Relaxed structures from a DFT study of these cases:
- an O vacancy with added NH near the interface of amorphous HfO2 on amorphous InGa3Zn2O8
- an O vacancy near the interface of amorphous HfO2 on amorphous InGa3Zn2O8

They can include metastable forms and reference structures, such as a clean host or a free molecule. Learned potentials proposed many of the starting structures, and made any amorphous part.

A periodic cell (Ga30HHf40In10NO159Zn20, charge +4, net moment 2 μB), relaxed in r2SCAN:
261
Lattice="11 0 0 0 11 0 0 0 25.96" pbc="T T T"
O 6.407 8.327 -0.001
Ga 0.919 4.916 0.187
O 0.638 1.417 0.507
Ga 1.882 9.379 0.588
O 4.6 5.738 0.721
O 4.487 10.939 0.657
O 0.659 8.018 0.791
O 10.324 5.862 0.948
O 3.52 8.458 0.914
Zn 4.884 1.861 0.967
In 9.729 2.415 1.067
O 7.733 9.944 1.365
O 1.905 5.585 1.659
O 7.301 5.858 1.702
Zn 7.331 0.827 1.813
Zn 7.192 7.949 1.815
In 9.814 9.837 1.924
Zn 5.803 4.572 2.016
O 1.033 10.361 1.952
O 3.251 1.948 2.112
O 6.296 2.62 2.129
Ga 4.628 9.767 2.123
Ga 1.456 1.316 2.224
Ga 0.554 6.813 2.303
Zn 2.747 3.837 2.353
In 3.536 6.798 2.437
O 9.172 7.789 2.375
O 9.366 0.88 2.541
O 8.987 3.689 2.527
O 0.883 3.138 2.599
Ga 9.013 5.556 2.557
O 5.371 8.08 2.809
O 5.86 0.051 3.094
O 1.743 7.867 3.245
O 4.24 4.748 3.28
O 3.388 10.151 3.431
Zn 7.611 2.934 3.593
O 10.702 5.764 3.585
Zn 4.106 0.993 3.686
Ga 1.532 9.702 3.729
O 1.22 0.736 4.098
Ga 0.422 4.131 4.104
O 10.358 9.641 4.086
O 8.274 5.997 4.306
In 9.155 7.896 4.547
In 10.132 0.816 4.577
Ga 6.813 10.601 4.588
O 3.744 6.887 4.657
Ga 5.597 7.796 4.669
O 7.199 8.828 4.731
O 8.111 0.853 5.118
O 10.39 2.951 5.112
O 1.944 4.609 5.133
Ga 3.778 5.01 5.089
O 6.768 3.501 5.152
O 3.74 1.884 5.285
Ga 7.389 5.134 5.639
O 1.741 9.415 5.599
O 5.997 6.329 5.701
Ga 2.849 8.006 5.818
O 5.938 0.144 6.127
In 1.984 1.121 6.079
Zn 5.229 2.704 6.123
O 4.633 8.626 6.297
O 9.852 7.801 6.519
O 10.849 0.299 6.646
Zn 0.079 9.286 6.62
O 4.319 4.376 6.762
Ga 7.536 0.999 6.916
Ga 10.531 3.204 6.93
Zn 1.705 5.005 7.059
O 2.113 7.085 7.205
Ga 4.735 10.266 7.156
O 10.786 4.968 7.339
O 1.247 2.608 7.363
O 8.136 5.166 7.361
Zn 5.78 7.203 7.365
O 3.062 10.944 7.52
Ga 9.596 6.354 7.62
O 6.39 2.248 7.654
O 9.187 2.204 7.748
O 8.303 10.677 8.034
Ga 9.99 0.48 8.363
O 7.25 7.634 8.493
In 7.758 3.539 8.746
Ga 4.389 4.427 8.683
O 0.308 9.76 8.682
O 4.647 6.519 8.78
Ga 2.873 6.93 8.848
O 5.633 10.264 8.78
O 2.531 4.912 8.897
Ga 2.12 10.354 8.989
Ga 7.374 9.354 9.091
Zn 1.915 2.637 9.168
Zn 5.507 1.371 9.291
O 3.963 2.679 9.369
O 10.031 6.911 9.391
O 6.089 4.528 9.64
O 3.192 9.002 9.706
Ga 10.524 8.634 9.99
O 1.948 0.807 10.086
O 7.238 1.871 10.115
In 6.294 6.605 10.217
O 9.966 0.911 10.26
O 0.554 3.532 10.325
O 1.839 6.88 10.331
O 8.835 9.348 10.397
O 8.733 4.17 10.641
Ga 4.748 9.813 10.601
Ga 1.475 5.08 10.774
O 6.316 8.806 10.806
Ga 9.404 5.884 10.863
O 4.972 0.553 11.064
Ga 8.258 0.703 11.08
Zn 0.705 0.138 11.366
O 0.701 9.128 11.387
In 3.688 2.148 11.497
O 7.978 6.791 11.542
Ga 2.359 8.207 11.533
In 10.152 2.761 11.626
Zn 6.912 3.351 11.586
O 2.752 4.155 11.751
O 4.952 6.429 11.831
O 10.942 5.867 11.881
Ga 7.902 8.689 12.058
O 3.847 9.144 12.232
O 8.221 2.083 12.524
O 5.201 3.385 12.491
Ga 4.18 4.954 12.517
O 7.907 10.608 12.519
O 2.798 0.939 12.932
O 10.938 0.996 12.893
O 2.235 6.886 12.91
Zn 5.229 7.856 13.062
H 7.28 5.404 13.317
O 9.676 8.485 13.259
Hf 0.145 7.024 13.569
Zn 9.888 10.37 13.603
N 10.666 3.663 13.703
O 6.94 8.338 13.663
Zn 3.811 10.355 13.742
O 0.881 3.428 13.787
O 7.264 4.575 13.824
Hf 7.301 0.993 14.118
Hf 1.519 1.241 14.428
O 4.148 5.304 14.405
O 9.54 6.103 14.492
Zn 8.395 7.639 14.646
O 1.333 8.459 14.55
Hf 2.886 6.969 14.836
O 4.486 8.169 14.907
O 5.598 10.672 14.869
O 5.763 2.11 14.963
O 1.099 5.885 15.137
O 8.525 2.373 15.209
Hf 5.542 4.048 15.2
O 0.105 10.832 15.178
O 8.459 10.814 15.177
Hf 8.912 4.383 15.273
O 2.694 10.759 15.392
O 3.014 2.315 15.489
O 0.454 2.179 16.038
Hf 5.946 9.011 16.182
Hf 4.485 0.898 16.255
Hf 9.731 1.073 16.259
O 7.183 4.853 16.333
Hf 1.104 9.474 16.332
O 7.649 7.786 16.409
O 10.557 8.006 16.748
O 2.316 7.596 16.762
O 10.125 4.596 16.874
O 4.779 3.856 16.997
Hf 0.512 6.224 17.033
Hf 1.994 2.892 17.175
O 4.57 9.966 17.292
O 5.222 7.463 17.487
O 5.925 1.283 17.648
O 10.1 10.475 17.603
O 1.804 4.768 17.898
Hf 6.636 6.097 17.852
Hf 8.904 8.668 17.906
O 7.224 9.835 17.92
O 3.411 1.714 17.988
O 9.383 1.998 18.012
O 2.056 10.056 18
Hf 3.461 8.294 18.401
O 0.905 1.976 18.677
Hf 5.266 2.941 18.812
O 8.126 6.945 18.808
Hf 10.332 3.712 18.902
O 10.776 5.843 18.956
O 5.939 4.917 19.24
O 1.573 7.701 19.183
Hf 10.146 0.59 19.345
Hf 6.543 0.193 19.379
Hf 2.731 0.448 19.485
O 3.718 6.49 19.553
O 9.996 8.472 19.616
O 6.977 2.263 19.807
O 8.763 4.492 19.805
O 4.717 1.039 20.048
Hf 1.754 5.784 19.961
O 3.566 9.575 20.031
O 8.456 10.896 20.179
O 0.797 10.841 20.267
O 4.155 3.507 20.404
O 0.747 4.019 20.416
Hf 9.424 6.421 20.441
O 9.892 2.226 20.587
Hf 0.744 8.819 20.684
O 6.242 9.848 20.981
Hf 4.699 5.388 21.111
O 2.417 1.652 21.174
Hf 7.812 3.354 21.34
O 0.335 6.81 21.373
O 8.171 7.67 21.426
Hf 0.629 2.372 21.641
O 2.669 5.686 21.745
O 6.614 4.943 21.814
Hf 4.444 9.11 21.891
Hf 8.129 9.64 21.899
Hf 4.295 2.091 22.038
O 5.325 7.221 21.963
O 10.271 9.514 22.033
O 2.329 8.509 22.065
O 9.051 5.329 22.222
O 4.271 0.025 22.535
O 6.324 2.231 22.471
O 4.275 4.047 22.873
Hf 7.219 6.633 22.909
O 8.78 2.783 23.046
Hf 1.713 6.844 23.126
O 0.593 3.522 23.223
O 0.462 0.983 23.304
O 7.232 8.688 23.52
O 8.692 10.786 23.551
Hf 10.687 10.216 23.847
Hf 9.685 4.415 23.951
O 0.423 8.288 24.016
O 4.308 8.952 24.03
O 3.244 1.783 24.056
Hf 7.185 2.178 24.411
O 5.872 5.958 24.448
O 3.18 6.379 24.41
O 0.376 5.839 24.497
O 8.66 6.419 24.535
O 6.127 0.321 24.63
Hf 3.993 10.907 24.58
Hf 1.343 2.196 24.759
Hf 4.206 4.48 24.791
O 1.978 10.416 25.039
O 8.099 3.895 25.153
Hf 7.523 9.971 25.206
O 5.488 3.008 25.381
Hf 10.255 7.391 25.416
Hf 4.707 7.479 25.373
O 9.629 9.403 25.547
O 10.741 3.529 25.569
O 2.405 3.846 25.57
Zn 7.3 5.517 25.795
O 8.236 1.222 25.92

A periodic cell (Ga30HHf40In10NO159Zn20, charge +3, net moment 1 μB), relaxed in r2SCAN:
261
Lattice="11 0 0 0 11 0 0 0 25.96" pbc="T T T"
O 6.402 8.322 -0.002
Ga 0.917 4.913 0.18
O 0.638 1.42 0.51
Ga 1.879 9.378 0.585
O 4.598 5.739 0.722
O 4.486 10.939 0.657
O 0.651 8.021 0.79
O 10.322 5.861 0.947
O 3.517 8.457 0.91
Zn 4.881 1.861 0.967
In 9.725 2.414 1.065
O 7.73 9.941 1.36
O 1.903 5.584 1.653
O 7.298 5.856 1.703
Zn 7.328 0.824 1.808
Zn 7.189 7.948 1.813
In 9.811 9.835 1.92
O 1.031 10.361 1.949
Zn 5.8 4.57 2.014
O 3.25 1.949 2.115
O 6.295 2.618 2.128
Ga 4.626 9.768 2.121
Ga 1.453 1.317 2.226
Ga 0.551 6.809 2.297
Zn 2.744 3.838 2.356
In 3.534 6.798 2.436
O 9.166 7.786 2.375
O 9.364 0.879 2.539
O 8.983 3.687 2.528
O 0.883 3.139 2.603
Ga 9.01 5.554 2.559
O 5.369 8.082 2.808
O 5.857 0.052 3.093
O 1.74 7.866 3.236
O 4.237 4.752 3.279
O 3.385 10.149 3.426
Zn 7.611 2.925 3.597
O 10.701 5.761 3.582
Zn 4.101 0.99 3.691
Ga 1.527 9.7 3.726
O 1.218 0.735 4.098
Ga 0.422 4.131 4.111
O 10.354 9.641 4.076
O 8.274 5.993 4.309
In 9.154 7.895 4.548
In 10.131 0.811 4.582
Ga 6.812 10.608 4.59
O 3.741 6.894 4.656
Ga 5.595 7.805 4.67
O 7.201 8.834 4.725
O 8.107 0.865 5.112
O 10.392 2.945 5.111
O 6.753 3.506 5.143
O 1.945 4.614 5.131
Ga 3.779 5.017 5.09
O 3.734 1.881 5.288
Ga 7.385 5.132 5.642
O 1.734 9.415 5.592
O 5.998 6.336 5.697
Ga 2.854 8.016 5.823
O 5.938 0.154 6.124
In 1.978 1.117 6.088
Zn 5.224 2.702 6.131
O 4.637 8.639 6.287
O 9.851 7.8 6.515
Zn 0.085 9.28 6.64
O 10.845 0.297 6.652
O 4.322 4.38 6.756
Ga 7.537 1.011 6.92
Ga 10.529 3.201 6.933
Zn 1.705 5.01 7.062
O 2.109 7.101 7.205
Ga 4.742 10.274 7.164
O 10.783 4.973 7.3
O 1.246 2.608 7.367
O 8.134 5.158 7.359
Zn 5.79 7.211 7.363
O 3.06 10.934 7.515
Ga 9.589 6.349 7.615
O 9.175 2.206 7.739
O 6.386 2.253 7.658
O 8.303 10.677 8.024
Ga 9.98 0.486 8.374
O 7.263 7.64 8.483
Ga 4.386 4.431 8.684
O 0.323 9.739 8.674
In 7.752 3.539 8.773
O 4.65 6.545 8.77
Ga 2.878 6.944 8.848
O 5.641 10.274 8.781
O 2.539 4.931 8.881
Ga 2.126 10.344 8.995
Ga 7.388 9.357 9.099
Zn 1.909 2.625 9.184
Zn 5.509 1.388 9.313
O 3.956 2.685 9.377
O 10.049 6.884 9.379
O 6.076 4.551 9.616
O 3.207 8.998 9.701
Ga 10.545 8.606 9.983
O 1.943 0.796 10.084
O 7.232 1.896 10.132
In 6.293 6.614 10.214
O 9.962 0.919 10.253
O 0.55 3.544 10.302
O 1.841 6.883 10.33
O 8.86 9.311 10.379
O 8.722 4.175 10.647
Ga 4.755 9.819 10.605
Ga 1.476 5.081 10.768
O 6.327 8.817 10.795
Ga 9.406 5.88 10.861
O 4.962 0.561 11.067
Ga 8.272 0.761 11.116
Zn 0.649 0.135 11.32
O 0.715 9.119 11.373
In 3.699 2.167 11.528
O 7.981 6.79 11.531
Ga 2.369 8.201 11.541
In 10.197 2.849 11.731
Zn 6.955 3.395 11.672
O 2.771 4.174 11.732
O 4.944 6.457 11.82
O 10.946 5.872 11.879
Ga 7.927 8.688 12.046
O 3.847 9.153 12.234
O 5.208 3.419 12.512
Ga 4.179 4.982 12.521
O 7.929 10.594 12.505
O 8.173 2.059 12.567
O 10.925 0.939 12.878
O 2.26 6.867 12.91
O 2.824 0.97 12.977
Zn 5.236 7.874 13.065
O 9.692 8.473 13.247
H 7.383 5.414 13.333
Hf 0.159 7.018 13.571
O 6.956 8.334 13.643
Zn 9.885 10.353 13.607
N 10.602 3.595 13.723
Zn 3.759 10.362 13.749
O 7.36 4.537 13.75
O 0.895 3.308 13.855
Hf 7.281 0.956 14.137
Hf 1.444 1.345 14.38
O 4.203 5.322 14.412
O 9.558 6.128 14.503
O 1.365 8.464 14.528
Zn 8.394 7.638 14.647
Hf 2.91 6.955 14.838
O 5.739 2.101 14.948
O 4.492 8.177 14.909
O 5.584 10.666 14.889
O 1.115 5.898 15.148
Hf 5.624 4.055 15.169
Hf 9.061 4.323 15.194
O 0.087 10.846 15.182
O 8.441 10.762 15.189
O 8.471 2.333 15.252
O 2.696 10.78 15.409
O 2.998 2.334 15.525
O 0.416 2.125 16.128
Hf 4.452 0.917 16.237
Hf 5.939 9.023 16.203
Hf 9.69 1.04 16.283
O 7.23 4.888 16.265
Hf 1.157 9.512 16.282
O 7.645 7.802 16.404
O 10.575 8.028 16.742
O 2.335 7.605 16.757
O 10.168 4.585 16.871
O 4.863 3.876 16.976
Hf 0.527 6.253 17.039
Hf 1.962 2.891 17.177
O 4.558 9.958 17.323
O 5.224 7.452 17.482
O 5.908 1.276 17.648
O 10.051 10.48 17.642
Hf 6.646 6.073 17.804
O 1.82 4.776 17.912
Hf 8.905 8.66 17.892
O 7.217 9.828 17.935
O 3.401 1.741 17.999
O 9.37 2.002 18.037
O 2.039 10.063 18.01
Hf 3.468 8.298 18.395
O 0.901 1.972 18.738
Hf 5.267 2.949 18.79
O 8.133 6.926 18.784
Hf 10.325 3.714 18.892
O 10.773 5.842 18.952
O 5.944 4.924 19.232
O 1.567 7.688 19.165
Hf 6.526 0.191 19.374
Hf 10.132 0.598 19.363
Hf 2.711 0.457 19.48
O 3.721 6.5 19.559
O 9.989 8.46 19.618
O 6.964 2.263 19.805
O 8.759 4.49 19.803
Hf 1.754 5.776 19.952
O 3.537 9.571 20.042
O 4.704 1.031 20.052
O 8.436 10.906 20.199
O 0.785 10.841 20.288
O 4.159 3.507 20.394
O 0.73 4.029 20.426
Hf 9.418 6.42 20.427
O 9.866 2.234 20.613
Hf 0.746 8.814 20.663
O 6.228 9.835 20.978
Hf 4.707 5.388 21.089
O 2.415 1.651 21.187
Hf 7.816 3.341 21.331
O 0.335 6.809 21.368
O 8.155 7.663 21.415
Hf 0.625 2.377 21.63
O 2.672 5.679 21.739
O 6.617 4.936 21.809
Hf 4.435 9.106 21.884
Hf 8.12 9.632 21.889
Hf 4.297 2.086 22.023
O 5.321 7.216 21.968
O 10.263 9.5 22.027
O 2.32 8.502 22.067
O 9.052 5.331 22.223
O 4.269 0.02 22.536
O 6.325 2.222 22.471
O 4.276 4.037 22.867
Hf 7.215 6.625 22.901
O 8.771 2.781 23.055
Hf 1.707 6.837 23.111
O 0.587 3.515 23.223
O 0.454 0.978 23.303
O 7.229 8.681 23.519
O 8.685 10.78 23.545
Hf 10.678 10.21 23.833
Hf 9.68 4.413 23.948
O 0.421 8.284 24.015
O 4.303 8.949 24.03
O 3.241 1.78 24.06
Hf 7.181 2.178 24.41
O 5.867 5.952 24.447
O 3.176 6.372 24.406
O 0.372 5.836 24.494
O 8.655 6.418 24.536
O 6.125 0.318 24.631
Hf 3.992 10.905 24.577
Hf 1.339 2.188 24.753
Hf 4.2 4.475 24.778
O 1.979 10.417 25.04
O 8.096 3.894 25.158
Hf 7.519 9.963 25.198
O 5.484 3.008 25.382
Hf 10.253 7.388 25.41
Hf 4.702 7.473 25.367
O 9.623 9.399 25.541
O 10.738 3.527 25.568
O 2.401 3.843 25.565
Zn 7.295 5.518 25.794
O 8.235 1.221 25.918

A periodic cell (Ga30HHf40In10NO159Zn20, charge +4), relaxed in r2SCAN:
261
Lattice="11 0 0 0 11 0 0 0 25.96" pbc="T T T"
O 6.411 8.329 -0.002
Ga 0.924 4.933 0.182
O 0.648 1.436 0.51
Ga 1.892 9.388 0.582
O 4.605 5.746 0.712
O 4.497 10.948 0.658
O 0.669 8.029 0.781
Zn 4.897 1.874 0.947
O 10.332 5.876 0.945
O 3.53 8.466 0.911
In 9.737 2.422 1.062
O 7.742 9.948 1.362
O 1.915 5.603 1.654
O 7.317 5.869 1.691
Zn 7.34 0.833 1.808
Zn 7.209 7.956 1.808
In 9.827 9.851 1.921
O 1.045 10.373 1.943
Zn 5.813 4.587 1.998
O 3.269 1.965 2.101
O 6.3 2.632 2.122
Ga 4.644 9.773 2.118
Ga 1.473 1.334 2.219
Zn 2.765 3.855 2.34
Ga 0.564 6.829 2.297
In 3.546 6.81 2.436
O 9.193 7.805 2.372
O 9.377 0.89 2.544
O 9.002 3.7 2.519
Ga 9.033 5.565 2.543
O 0.91 3.156 2.61
O 5.388 8.088 2.804
O 5.883 0.058 3.095
O 1.755 7.879 3.245
O 4.258 4.764 3.277
O 3.405 10.163 3.423
Zn 7.617 2.953 3.572
O 10.72 5.777 3.584
Zn 4.133 1.009 3.663
Ga 1.548 9.714 3.719
O 1.24 0.745 4.085
Ga 0.455 4.153 4.115
O 10.388 9.652 4.089
O 8.288 6.012 4.289
In 9.185 7.903 4.54
In 10.157 0.836 4.576
Ga 6.836 10.604 4.587
O 3.765 6.905 4.657
Ga 5.621 7.8 4.66
O 7.223 8.829 4.73
O 8.142 0.84 5.127
O 10.421 2.966 5.116
O 6.801 3.503 5.148
O 1.973 4.648 5.147
Ga 3.81 5.025 5.091
O 3.78 1.867 5.282
Ga 7.418 5.141 5.622
O 1.782 9.45 5.599
O 6.017 6.33 5.693
Ga 2.882 8.031 5.82
O 5.971 0.14 6.137
In 2.024 1.083 6.06
Zn 5.267 2.696 6.112
O 4.668 8.633 6.3
O 9.891 7.81 6.512
O 10.883 0.303 6.645
Zn 0.104 9.304 6.606
O 4.367 4.372 6.757
Ga 7.573 0.975 6.92
Ga 10.604 3.204 6.934
Zn 1.745 5.073 7.073
O 2.16 7.131 7.23
Ga 4.766 10.265 7.167
O 1.321 2.6 7.32
O 10.828 4.982 7.315
O 8.171 5.18 7.34
Zn 5.85 7.223 7.354
O 6.437 2.244 7.649
Ga 9.635 6.362 7.611
O 3.104 10.963 7.551
O 9.26 2.2 7.758
O 8.353 10.667 8.039
Ga 10.029 0.477 8.378
O 7.312 7.626 8.498
In 7.818 3.538 8.703
Ga 4.442 4.436 8.668
O 0.34 9.795 8.698
O 4.716 6.539 8.774
O 5.681 10.242 8.781
O 2.622 4.978 8.897
Ga 2.95 7.015 8.87
Ga 2.154 10.375 9.021
Zn 2.015 2.594 9.102
Ga 7.426 9.349 9.098
Zn 5.55 1.352 9.273
O 4.012 2.689 9.382
O 10.1 6.915 9.386
O 6.131 4.491 9.651
O 3.232 8.996 9.681
Ga 10.573 8.642 9.994
O 1.988 0.819 10.136
O 7.311 1.812 10.081
O 0.621 3.61 10.072
In 6.322 6.585 10.218
O 10.004 0.917 10.313
O 1.859 6.905 10.337
O 8.88 9.317 10.4
O 8.805 4.153 10.521
Ga 4.793 9.798 10.605
Ga 1.554 5.08 10.67
Ga 9.443 5.862 10.818
O 6.366 8.796 10.814
O 5.016 0.55 11.037
Ga 8.31 0.743 11.191
Zn 0.699 0.15 11.442
In 10.329 2.841 11.434
Zn 6.764 3.226 11.432
O 0.738 9.17 11.395
In 3.674 2.096 11.508
O 8.001 6.732 11.519
Ga 2.37 8.208 11.572
O 2.659 4.104 11.813
O 4.947 6.376 11.819
O 10.943 5.767 11.909
Ga 7.958 8.639 12.035
O 3.891 9.108 12.213
O 5.165 3.406 12.495
Ga 4.099 4.949 12.541
O 7.983 2.076 12.592
O 8.108 10.562 12.601
O 0.25 1.414 12.804
O 2.247 6.891 12.93
O 2.955 0.843 12.991
Zn 5.262 7.788 13.054
H 7.027 5.182 13.166
O 9.658 8.258 13.228
N 9.775 3.818 13.353
Hf 0.189 6.925 13.6
O 6.973 8.325 13.632
Zn 3.873 10.252 13.793
Zn 9.703 10.046 13.884
O 7.014 4.976 14.11
Hf 7.263 0.974 14.195
O 10.62 3.684 14.224
Hf 1.578 1.184 14.4
O 4.041 5.307 14.417
Zn 8.25 7.351 14.596
O 1.265 8.403 14.568
O 9.702 6.11 14.925
Hf 2.882 7.018 14.902
O 4.523 8.185 14.875
O 5.622 10.655 14.886
O 5.745 2.121 15.012
O 0.084 10.793 15.049
O 1.201 5.784 15.125
O 8.492 2.309 15.264
Hf 5.33 4.024 15.305
Hf 8.693 4.324 15.268
O 8.427 10.765 15.291
O 3.048 2.303 15.42
O 2.678 10.699 15.412
O 0.526 2.137 16
Hf 5.985 8.998 16.211
Hf 4.476 0.853 16.272
Hf 9.781 1.06 16.26
O 7.631 7.708 16.413
Hf 1.082 9.448 16.389
O 6.981 4.688 16.471
Hf 0.114 6.018 16.809
O 2.35 7.73 16.756
O 10.543 7.981 16.774
O 9.854 4.446 16.966
Hf 2.061 2.898 17.15
O 4.459 3.833 17.069
O 4.595 9.962 17.3
O 5.219 7.466 17.485
O 5.928 1.296 17.642
O 10.202 10.449 17.561
O 1.575 4.734 17.792
Hf 6.633 6.108 17.875
Hf 8.923 8.653 17.907
O 7.242 9.825 17.907
O 3.414 1.646 17.97
O 9.412 1.926 18.021
O 2.062 10.091 18.015
Hf 3.456 8.318 18.402
O 0.942 1.984 18.664
Hf 5.242 2.933 18.823
O 8.145 6.945 18.814
Hf 10.359 3.667 18.909
O 10.751 5.896 18.892
O 5.914 4.908 19.233
O 1.614 7.792 19.263
Hf 6.552 0.208 19.374
Hf 10.166 0.543 19.353
Hf 2.73 0.45 19.499
O 3.688 6.438 19.46
O 9.99 8.537 19.619
O 6.979 2.273 19.806
O 8.795 4.484 19.83
Hf 1.716 5.828 19.854
O 4.73 1.065 20.049
O 3.604 9.601 20.038
O 8.454 10.904 20.17
O 0.82 10.848 20.297
O 4.14 3.503 20.402
O 0.744 4.054 20.416
Hf 9.433 6.419 20.437
O 9.931 2.197 20.569
Hf 0.738 8.835 20.73
O 6.247 9.871 20.979
Hf 4.657 5.401 21.082
O 2.423 1.666 21.189
Hf 7.797 3.38 21.336
O 0.309 6.824 21.363
O 8.172 7.679 21.415
Hf 0.642 2.4 21.636
O 2.64 5.722 21.671
O 6.585 4.954 21.796
O 5.311 7.232 21.925
Hf 4.451 9.128 21.892
Hf 8.122 9.649 21.9
Hf 4.294 2.106 22.046
O 10.248 9.549 22.046
O 2.337 8.527 22.087
O 9.019 5.346 22.23
O 4.277 0.044 22.54
O 6.319 2.25 22.479
O 4.245 4.071 22.859
Hf 7.214 6.635 22.888
O 8.787 2.798 23.028
Hf 1.715 6.84 23.1
O 0.595 3.544 23.225
O 0.459 1.004 23.31
O 7.222 8.695 23.511
O 8.676 10.806 23.559
Hf 9.688 4.428 23.946
Hf 10.679 10.239 23.855
O 0.416 8.3 23.995
O 4.32 8.968 24.033
O 3.249 1.801 24.065
Hf 7.199 2.182 24.402
O 5.873 5.968 24.435
O 3.187 6.387 24.385
O 0.381 5.853 24.491
O 8.662 6.438 24.53
O 6.131 0.333 24.637
Hf 3.996 10.919 24.581
Hf 1.345 2.214 24.757
Hf 4.208 4.489 24.78
O 1.985 10.428 25.037
O 8.104 3.905 25.142
Hf 7.52 9.974 25.203
O 5.498 3.022 25.368
Hf 10.262 7.405 25.403
Hf 4.711 7.486 25.364
O 9.632 9.416 25.546
O 10.744 3.544 25.569
O 2.41 3.865 25.571
Zn 7.307 5.534 25.78
O 8.244 1.236 25.926
